Within PBEsol, Au2Ga2SbBi3 in Pm is found to have a mean distance from the Au site to its 12 nearest neighbours of 3.235 Å.

Within PBE, Fe2AuNi in P2/m is found to have a mean distance from the Au site to its 12 nearest neighbours of 2.663 Å.